Calculated properties

formula  space group  system  functional  remark  result
cubic MgNi2Al  Fm-3m  -  HSE06 hybrid DFT  doubtful: it includes the strain energy of another functional's geometry  formation enthalpy -0.44 eV atom⁻¹
(11-20)-oriented rhombohedral Cd3HgS2Se2 surface  R3m  10.5 Å film  N12  doubtful: it includes the strain energy of another functional's geometry  surface energy per unit area 0.23 J m-2